Calculated properties

crystal & symmetry & case & theory & result & experimental value \\
\hline
GaLaO$_{3}$ & R$\bar{3}$, No. 148 & nonmagnetic calculation & r²SCAN & density 6.48 g/cc; energy of cohesion 5.80 eV/atom & GaLaO3 (perovskite, Pnma): density 7.208 g/cm³ (from unit-cell volume) \\
Cu$_{3}$TiP$_{2}$ & P4/mmm, No. 123 & - & r2SCAN+rVV10 & volume 12.8 Å3/atom & - \\
GaCu$_{2}$Ba$_{3}$ & P6$_{3}$/mmc, No. 194 & - & r²SCAN & density 4.59 g/cc; ΔE vs. competing phases 91 meV per atom; energy of cohesion 2.89 eV/atom; electronic density of states at the Fermi level N(E$_{F}$) 0.70 per eV per atom & - \\
Hf$_{2}$ZnO$_{5}$ & P2$_{1}$/c, No. 14 & - & r²SCAN & formation energy -3.18 eV/atom & - \\